Calculated properties

SrIn (space group Cmcm) / r2SCAN meta-GGA / spectral extent of optical hyperbolicity: 0.94 eV / average interband dielectric loss factor ε″ over the 800–2500 nm band: 18
Ti6Si2S (space group P-62m) / r2SCAN meta-GGA / spectral extent of optical hyperbolicity: 0.00 eV / average interband dielectric loss factor ε″ over the 800–2500 nm band: 44
Sr2CuH6 (space group I4/mmm) / r2SCAN meta-GGA / spectral extent of optical hyperbolicity: 1.06 eV / average interband dielectric loss factor ε″ over the 800–2500 nm band: 2.7
Ti4ZnC2Bi (space group P-6m2) / r2SCAN meta-GGA / spectral extent of optical hyperbolicity: 0.00 eV / average interband dielectric loss factor ε″ over the 800–2500 nm band: 45
La3ZrN4 (space group Cmmm) / r2SCAN meta-GGA / spectral extent of optical hyperbolicity: 0.00 eV / average interband dielectric loss factor ε″ over the 800–2500 nm band: 1.5
Mg3Rh3In2 (space group Pmmm) / r2SCAN meta-GGA / spectral extent of optical hyperbolicity: 0.00 eV / average interband dielectric loss factor ε″ over the 800–2500 nm band: 34
Ca3Y3Ni4 (space group Amm2) / r2SCAN meta-GGA / spectral extent of optical hyperbolicity: 0.00 eV / average interband dielectric loss factor ε″ over the 800–2500 nm band: 39
Mg2PdZn (space group Cmcm) / r2SCAN meta-GGA / spectral extent of optical hyperbolicity: 0.00 eV / average interband dielectric loss factor ε″ over the 800–2500 nm band: 36